Within r2SCAN+U, Sr4CrMoO8 (C2/m) is found to have an electron DOS mass m_de of 7.0 mₑ, a conduction band effective density of states N_c at 300 K of 4.6e+20 per cm³, a ΔE to next CB (same spin) of 0.01 eV, a hole effective mass m_h* of 6.5 mₑ, a valence-band density-of-states effective mass of 6.3 mₑ and an effective density of states in the valence band at 300 K of 4e+20 per cm³.